crystal  space group  system  measured  theory  remark  net magnetization [μB per atom]
KFePb2O6  R3  -  -  r2SCAN+rVV10  not the ground state  0.30
cubic cobalt gallium germanide Co2GaGe  Fm-3m, cubic  -  -  WC  -  0.31
triclinic Fe-Ga-Zn compound Fe4GaZn  P-1, triclinic  -  -  BEEF-vdW  -  1.50
CuFe2IO6  R3  -  -  HISS  -  0.00
cubic Pd-Ni-Sn compound Pd2NiSn  Fm-3m, cubic  in the Pd2AgSn lattice  -  LAK  -  0.21
cubic Ti-Mn-Rh-Sn compound TiMnRhSn  F-43m, cubic  in the TiMnCoSn lattice  -  mBEEF  -  0.00
rhombohedral cadmium rhodium fluoride CdRhF6  R-3, rhombohedral  in the HgRhF6 lattice  -  hybrid DFT (HSE06)  -  0.12
cubic francium manganese iodide Fr2MnI6  Fm-3m, cubic  -  -  LAK  -  0.33
wolframite-type nickel tungstate  -  biaxial ε_∥ = -1%, (001) plane  -  r2SCAN+rVV10  not the ground state  0.33
hexagonal ruthenium germanide RuGe  P6/mmm, hexagonal  in the FeGe lattice  -  WC  -  0.15
trigonal IrBaSiO6  P312, trigonal  -  -  MN15-L  -  0.33
trigonal indium lead chromium fluoride InPbCrF6  P3, trigonal  -  -  DFT (LDA)  -  0.33
Gd2YAg2Al  I4mm  -  -  r2SCAN+SOC  -  2.44
tetragonal Co-Pd-Ni compound CoPd3Ni4  P4/mmm, tetragonal  -  -  TASK  -  0.77
trigonal Co-Cu-In compound CoCu2In2  P3m1, trigonal  -  -  MVS  doubtful  0.26
tetragonal cerium silver oxide CeAgO  P4/nmm, tetragonal  -  -  DFT-PBEsol  -  0.26
cubic Ti-Ru-Ni-Al compound TiRuNiAl  F-43m, cubic  in the HfRuNiAl lattice  -  DFT (LDA)  -  0.00
tetragonal Co-Al-In compound Co5AlIn2  I4/mmm, tetragonal  -  -  DFT-PBEsol  -  0.62
monoclinic Ti2Ge2O7  C2/m, monoclinic  in the Ti2Si2O7 lattice  -  TM  -  0.18
V2Fe3Al  P4/mmm  -  -  v2-sregTM  -  0.16
tetragonal MoFr2OI5  I4mm, tetragonal  under uniaxial strain of -4.5% in the [110] direction, other dimensions fixed  -  PBEsol+U  not the ground state  0.11
Sr3Fe2PbO9  P-3m1  -  -  r2SCAN+rVV10  -  0.53
tetragonal Nb-Ni-Cu compound NbNi2Cu  P4/mmm, tetragonal  in the NbIr2Cu lattice  -  TPSS  -  0.45
Ni3N  P-6m2  -  -  DFT (r2SCAN)  -  0.18
orthorhombic copper metasilicate  Pmma, orthorhombic  -3% uniaxial deformation along [010]  -  HSE06+D3(BJ)  not the ground state  0.20
cubic Hf-Ni compound HfNi3  Pm-3m, cubic  in the HfIr3 lattice  -  DFT (LDA)  -  0.00
L21 AlFeCo2  -  biaxial ε_∥ = -2%, (001) plane  unstrained AlFeCo2 (L2_1, Fm-3m): saturation moment per atom 1.32 μB (4 K)  DFT-PBEsol  -  1.23
Rb2VF4  I4/mmm  +1% biaxial strain in the (001) plane  -  WC  -  0.00
monoclinic CoC2N2S2  C2/m, monoclinic  at a pressure of 1 GPa  -  hybrid DFT (HSE06)  -  0.43
Heusler GaCo2Ti  -  -  saturation moment per atom 0.205 μB (L2_1)  hybrid DFT (HSE06)  doubtful  0.28
tetragonal cobalt ruthenium silicide Co2RuSi2  I4/mmm, tetragonal  biaxial ε_∥ = +2%, (001) plane  -  DFT (LDA)  -  0.07
hexagonal SnV4N2Se  P-6m2, hexagonal  -  -  PBEsol+SOC  doubtful  0.05